* non-crystalline In–Ga–Zn oxide with [In]:[Ga]:[Zn] = 3:1:2, In atom (neighbours O at 2.04, 2.05, 2.10, 2.21 and 2.30 Å; nearest metal In at 3.06 Å; 2.0 Å from the defect) at an O vacancy (charge +2; the missing O was bonded to 4 In; nearest metals In at 2.0 Å, In at 2.3 Å, In at 2.4 Å, In at 2.4 Å and Ga at 3.3 Å): LAK ΔSCF on r²SCAN geometries (remark: not checked against measurements; a learned potential made the glass; includes a lasting rearrangement of the glass; without the cell's charged background, about 0.2 eV higher per unit of positive charge) indium 3d core-level binding energy minus its mean value in the film without defects 0.37 eV
* amorphous InGaZnO₄ generated with a cooling rate of 270 K/ps, In atom (with a share of the trapped electrons; neighbours O at 2.05, 2.12, 2.17 and 2.18 Å; nearest metal In at 3.05 Å; 4.28 Å from the defect) at interstitial H (charge -1; as a hydroxyl; nearest metals Zn at 2.3 Å, In at 2.5 Å, In at 2.6 Å, In at 2.7 Å and In at 2.9 Å): HSE06 ΔSCF on r²SCAN geometries (remark: not checked against measurements; a learned potential made the glass; metals trap two of the electrons, and in HSE06 such forms are almost never as stable as charge +1; without the cell's charged background, about 0.2 eV higher per unit of positive charge) indium 3d core-level binding energy minus its mean value in the film without defects -0.37 eV
* amorphous form of In₂O₃, In atom (neighbours O at 2.05, 2.14, 2.19, 2.20 and 2.54 Å; H at 1.86 Å; nearest metal In at 3.13 Å; 1.86 Å from the defect) at interstitial H (charge -1; as H on metal; nearest metals In at 1.9 Å, In at 1.9 Å, In at 2.7 Å, In at 2.7 Å and In at 3.4 Å): r²SCAN ΔSCF (remark: not checked against measurements; a learned potential made the glass; usually not the lowest form at this charge; includes a lasting rearrangement of the glass; without the cell's charged background, about 0.2 eV higher per unit of positive charge) indium 3d core-level binding energy minus its mean value in the film without defects -0.43 eV